Calculations on the (11-20) face of ordered Cd0.5Zn0.5Te [#160] (9.0 Å thin film) with PBEsol yield an electron affinity of 3.87 eV.

Calculations on the (110) face of chalcopyrite CdGeAs2 (6.3 Å thin film) with r²SCAN yield an electron affinity of 4.67 eV.

With HSE06@PBE, we obtain for a sheet of Mg4I5Br3 [Cm] (1 layer) an electron affinity of 2.33 eV.

With PBE, we obtain for the (11-20) surface of CsVBr3 [P63/mmc] (11.2 Å film) (remark: not the ground state) an electron affinity of 2.91 eV.